optB88-vdW//r²SCAN+rVV10 run on clean Cu(111), reaction Hf(NO3)4 → HfN4O12* (with its ring open) at a full inhibitor layer of aniline (bound by aniline → C6H6N* + ½ H2; 5.4 per nm²), 1.48 nm² cell (remark: not checked against measurements; a surface atom is drawn up, over an unknown barrier; an unconfirmed saddle; its electronic state is in doubt) finished: TS energy relative to separated reactants = 0.61 eV, energy barrier with respect to the adsorbed state = 1.28 eV
r²SCAN+rVV10 run on clean W(110), reaction [C2H3O2]* + Mo(C6H6)2 → [C2H3O2]Mo(C6H6)* + C6H6 at a full inhibitor layer of acetic acid (bound by AcOH → C2H3O2* + ½ H2; 7.4 per nm²), 1.48 nm² cell (remark: not checked against measurements; a lower path may exist; a structure isn't fully relaxed; from a constrained structure, not a true saddle) finished: TS energy relative to separated reactants = 2.15 eV
optB88-vdW//r²SCAN+rVV10 run on amorphous SiO2 with 4.1 OH/nm², reaction O-H* + Ru(EtCp)2 → O-Ru(EtCp)* + EtCpH (Ru(EtCp)2 = bis(ethylcyclopentadienyl)ruthenium) at a full inhibitor layer of acetylacetone (enol) (bound by Hacac → C5H7O2* + H*; 0.7 per nm²), 1.45 nm² cell (remark: not checked against measurements; one patch of a glass that a learned potential made; the slab has a lower form) finished: TS energy relative to separated reactants = 0.48 eV, energy barrier with respect to the adsorbed state = 1.83 eV, reaction energy with the products still adsorbed, referenced to the separated reactants = -0.73 eV, net reaction energy with reactants and products at infinite separation = 1.48 eV
HSE06-D3(BJ)//r²SCAN+rVV10 run on hydroxylated m-ZrO2(-111), bridging OH coverage 4.5 nm⁻², reaction O-H* + Ru(tmm)(CO)3 → O-Ru(CO)3(tmm·H)* (Ru(tmm)(CO)3 = tricarbonyl(trimethylenemethane)ruthenium) at a full inhibitor layer of 3-hexyne (bound by hexyne + H* → C6H11*; 3.0 per nm²), 1.33 nm² cell (remark: not checked against measurements; a higher saddle may lie on the way) finished: TS energy relative to separated reactants = 3.20 eV, energy barrier with respect to the adsorbed state = 3.63 eV, change in transition-state energy due to the inhibitor (inhibited − uninhibited, most favorable site on each) = 3.02 eV
HSE06-D3(BJ)//r²SCAN+rVV10 run on amorphous HfO2 with 6.7 OH/nm², reaction O-H* + HfCp(NMe2)3 → O-Hf(C5H5)(NMe2)2* + HNMe2 (HfCp(NMe2)3 = (cyclopentadienyl)tris(dimethylamido)hafnium) at a full inhibitor layer of trimethoxy(propyl)silane (bound by Si(nPr)(OMe)3 + H* → SiC5H13O2* + CH4O; 2.5 per nm²), less one molecule per cell,, 1.19 nm² cell (remark: not checked against measurements; one patch of a glass that a learned potential made) finished: TS energy relative to separated reactants = 0.49 eV, energy barrier with respect to the adsorbed state = 1.62 eV, change in transition-state energy due to the inhibitor (inhibited − uninhibited, most favorable site on each) = 2.23 eV, reaction energy with the products still adsorbed, referenced to the separated reactants = -0.26 eV, net reaction energy with reactants and products at infinite separation = -0.41 eV
r²SCAN+rVV10 run on a-SiCN:H with 39 at.% H (modeled as Si36N22C28H54), reaction Si-H + HCl → Si-Cl + H2 of one molecule with one Si-H bond, at one 1.49 Å bond picked for a low transition state, with the attacked Si bonded to 1 H, 1 N and 2 C, and the leaving H to 1 Si (remark: barely checked against measurements; the glass is a bond-switching model; probably about 0.2 eV too low, to judge by coupled cluster on molecules) finished: E_TS (vs. free gas + empty glass) = 0.72 eV, activation energy relative to the molecule's lowest-energy state next to the bond = 1.11 eV
r²SCAN on r²SCAN+rVV10 geometries run on Si4O5N2 in the amorphous state, reaction Si-N + HF → Si-F + H-N of one molecule with one Si-N bond, at one 1.62 Å bond picked for a low transition state, with the attacked Si bonded to 4 N, and the leaving N to 2 Si at an angle of 142° to the bond (remark: barely checked against measurements; a learned potential made the glass; probably about 0.2 eV too low, to judge by coupled cluster on molecules; the attacked bond doesn't fully break) finished: E_TS (vs. free gas + empty glass) = -0.18 eV, activation energy relative to the molecule's lowest-energy state next to the bond = 0.24 eV
rev-vdW-DF2 on r²SCAN+rVV10 geometries run on MgSiO3 in the amorphous state, reaction Si-O + NH3 → Si-NH2 + H-O of one molecule with one Si-O bond, at one 1.65 Å bond picked for a low transition state, with the attacked Si bonded to 4 O, and the leaving O to 1 Si and 2 Mg at angles of 93° and 113° to the bond (remark: barely checked against measurements; a learned potential made the glass; other bonds change too; probably about 0.2 eV too low, to judge by coupled cluster on molecules; the search is unsure in glasses with a metal; the highest of 2 saddles) finished: E_TS (vs. free gas + empty glass) = 1.03 eV
ωB97M-V//r²SCAN+rVV10 run on amorphous Al2O3 with 7.2 OH/nm², reaction [C2F3O2]* + MoO2Cl2 → Cl* + [C2F3O2]MoO2Cl* at a full inhibitor layer of CF3COOH (bound by CF3COOH + OH* → C2O2F3* + H2O; 3.6 per nm²), less one molecule per cell,, 1.11 nm² cell (remark: not checked against measurements; one patch of a glass that a learned potential made; the slab has a lower form) finished: TS energy relative to separated reactants = 0.37 eV, energy barrier with respect to the adsorbed state = 1.49 eV
rev-vdW-DF2//r²SCAN+rVV10 run on clean Ru(0001), reaction Ru(EtCp)(NC4H4) → C11H12NRu* + H* (by C-H scission; Ru(EtCp)(NC4H4) = (ethylcyclopentadienyl)(pyrrolyl)ruthenium) at a full inhibitor layer of acetic acid (bound by AcOH → C2H3O2* + ½ H2; 7.6 per nm²), less one molecule per cell,, 1.57 nm² cell (remark: not checked against measurements; the top may be a constrained point on the way into the layer) finished: TS energy relative to separated reactants = 1.40 eV, energy barrier with respect to the adsorbed state = 1.92 eV, change in transition-state energy due to the inhibitor (inhibited − uninhibited, most favorable site on each) = 4.47 eV
optB88-vdW//r²SCAN+rVV10 run on pristine (100) surface of TiN, reaction [C4H9S]* + W(CO)6 → [C4H9S]W(CO)5* + CO at a full inhibitor layer of butanethiol (bound by BuSH → C4H9S* + ½ H2; 5.6 per nm²), 1.78 nm² cell (remark: not checked against measurements; from a constrained structure, not a true saddle; the reference layer relaxed to a lower form) finished: TS energy relative to separated reactants = 4.83 eV
r²SCAN on r²SCAN+rVV10 geometries run on porous OSG (SiCOH) network of composition Si27C18O45H54 with three Si atoms for every two methyl groups, reaction Si-O + HCl → Si-Cl + H-O of one molecule with one Si-O bond, at one 1.64 Å bond picked for a low transition state, with the attacked Si bonded to 3 O and 1 C, and the leaving O to 2 Si at an angle of 133° to the bond (remark: barely checked against measurements; the glass is a bond-switching model; probably about 0.2 eV too low, to judge by coupled cluster on molecules; a higher saddle may lie on the way) finished: E_TS (vs. free gas + empty glass) = 1.05 eV, activation energy relative to the molecule's lowest-energy state next to the bond = 1.31 eV
r²SCAN+rVV10 run on amorphous SiOCN with 11% H (modelled as Si40O40N18C10H14), reaction Si-N + H2O → Si-OH + H-N of one molecule with one Si-N bond, at one 1.75 Å bond picked for a low product, with the attacked Si bonded to 2 O and 2 N, and the leaving N to 3 Si at angles of 125° and 126° to the bond (remark: barely checked against measurements; the glass is a bond-switching model; probably about 0.2 eV too low, to judge by coupled cluster on molecules) finished: E_TS (vs. free gas + empty glass) = 1.03 eV, activation energy relative to the molecule's lowest-energy state next to the bond = 1.71 eV
r²SCAN+rVV10 run on amorphous SiBCN with 8% H (modelled as Si28B24N54C8H10), reaction Si-N + NH3 → Si-NH2 + H-N of one molecule with one Si-N bond, at one 1.75 Å bond picked as typical, with the attacked Si bonded to 4 N, and the leaving N to 3 Si at angles of 99° and 125° to the bond (remark: barely checked against measurements; the glass is a bond-switching model; this glass's gap and easiest reactions may be those of defects; probably about 0.2 eV too low, to judge by coupled cluster on molecules; the attacked bond doesn't fully break) finished: E_TS (vs. free gas + empty glass) = 4.05 eV, activation energy relative to the molecule's lowest-energy state next to the bond = 4.70 eV
optB88-vdW//r²SCAN+rVV10 run on a-Si3N4 surface bearing 4.3 NH2 groups and 4.3 NH groups per nm², reaction [C4H10O3Si]H* + MoO2Cl2 → [C4H10O3Si]MoO2Cl* + HCl at a full inhibitor layer of butyltrihydroxysilane (bound by Si(nBu)(OH)3 + NH2* → SiC4H11O3* + NH3; 3.4 per nm²), 1.16 nm² cell (remark: not checked against measurements; an unconfirmed saddle; its edge-sharing tetrahedra may be unusually reactive; one patch of a glass that a learned potential made; the slab has a lower form) finished: TS energy relative to separated reactants = 0.01 eV, energy barrier with respect to the adsorbed state = 0.60 eV
rev-vdW-DF2//r²SCAN+rVV10 run on amorphous TiO2 with 4.1 OH/nm², reaction [C4H10O3P]* + Ru(tmm)(CO)3 → [C4H10O3P]Ru(tmm)(CO)2* + CO (Ru(tmm)(CO)3 = tricarbonyl(trimethylenemethane)ruthenium) at a full inhibitor layer of butylphosphonic acid (bound by BuPO3H2 + OH* → PC4H10O3* + H2O; 3.4 per nm²), less one molecule per cell,, 1.46 nm² cell (remark: not checked against measurements; a lower path may exist; a spectator ligand has slipped on or left its metal; from a constrained structure, not a true saddle; one patch of a glass that a learned potential made; the constraint may raise the top; the reference layer relaxed to a lower form; the true top may be higher) finished: TS energy relative to separated reactants = 1.47 eV, energy barrier with respect to the adsorbed state = 1.94 eV
rev-vdW-DF2//r²SCAN+rVV10 run on bare β-Ga2O3(010), ligand transfer O* + NbF5 → O-NbF4* + F*, which hands F to a top Ga atom (originally bonded to 3 O), 1.37 nm² cell (remark: not checked against measurements; a higher saddle may lie on the way; the saddle may be that of another motion; the surface is metastable, as it has a lower form) finished: TS energy relative to separated reactants = -2.72 eV, barrier height for the reverse reaction = 1.00 eV
rev-vdW-DF2//r²SCAN+rVV10 run on disordered RuO2 layer on Ru(0001), with 3.8 OH per nm² (a model of ruthenium's native oxide), reaction O-H* + Hf(NMe2)4 → O-Hf(NMe2)3* + HNMe2 (Hf(NMe2)4 = tetrakis(dimethylamido)hafnium) at a full inhibitor layer of (dimethylamino)trimethylsilane (bound by SiMe3(NMe2) + H* → SiC3H9* + C2H7N; 2.5 per nm²), 1.57 nm² cell (remark: not checked against measurements; a surface atom is drawn up, over an unknown barrier; its electronic state is in doubt; one patch of a glass that a learned potential made; the top may be a constrained point on the way into the layer) finished: TS energy relative to separated reactants = 0.61 eV, change in transition-state energy due to the inhibitor (inhibited − uninhibited, most favorable site on each) = 3.40 eV
r²SCAN+rVV10 run on amorphous Ta2O5 with 4.7 OH/nm², reaction O-H* + Ru(tmm)(CO)3 → O-Ru(CO)3(tmm·H)* (Ru(tmm)(CO)3 = tricarbonyl(trimethylenemethane)ruthenium) at a full inhibitor layer of ethanol (bound by EtOH + OH* → C2H5O* + H2O; 4.7 per nm²), less one molecule per cell,, 1.27 nm² cell (remark: not checked against measurements; one patch of a glass that a learned potential made; the slab has a lower form) finished: TS energy relative to separated reactants = 0.59 eV, energy barrier with respect to the adsorbed state = 1.24 eV, change in transition-state energy due to the inhibitor (inhibited − uninhibited, most favorable site on each) = 0.33 eV, reaction energy with the products still adsorbed, referenced to the separated reactants = -0.85 eV
rev-vdW-DF2//r²SCAN+rVV10 run on clean Mo(110), reaction MoO2Cl2 → MoO2Cl2* (between the inhibitors) at a full inhibitor layer of pivalic acid (bound by tBuCOOH → C5H9O* + O* + ½ H2; 2.6 per nm²), 1.54 nm² cell (remark: not checked against measurements; the inhibitors move aside, over an unknown barrier; the top may be a constrained point on the way into the layer) finished: TS energy relative to separated reactants = 0.04 eV, energy barrier with respect to the adsorbed state = 0.39 eV
PBE0-D3(BJ) on r²SCAN+rVV10 geometries run on amorphous silicon oxycarbide with 9% C and no H (modelled as Si42C10O64), reaction Si-C + HF → Si-F + H-C of one molecule with one Si-C bond, at one 1.89 Å bond picked as typical, with the attacked Si bonded to 2 O and 2 C, and the leaving C to 4 Si at angles of 82°, 112° and 120° to the bond (remark: barely checked against measurements; the glass is a bond-switching model; probably about 0.2 eV too low, to judge by coupled cluster on molecules) finished: E_TS (vs. free gas + empty glass) = 2.09 eV, activation energy relative to the molecule's lowest-energy state next to the bond = 2.36 eV
optB88-vdW//r²SCAN+rVV10 run on amorphous InGaZnO4 with 6.9 OH/nm², reaction O-H* + Ru(tmm)(CO)3 → O-Ru(CO)3(tmm·H)* (Ru(tmm)(CO)3 = tricarbonyl(trimethylenemethane)ruthenium) at a full inhibitor layer of butanethiol (bound by BuSH + OH* → C4H9S* + H2O; 5.2 per nm²), less one molecule per cell,, 1.16 nm² cell (remark: not checked against measurements; a higher saddle may lie on the way; from a constrained structure, not a true saddle; one patch of a glass that a learned potential made; the slab has a lower form) finished: TS energy relative to separated reactants = 2.34 eV, energy barrier with respect to the adsorbed state = 2.99 eV, change in transition-state energy due to the inhibitor (inhibited − uninhibited, most favorable site on each) = 2.20 eV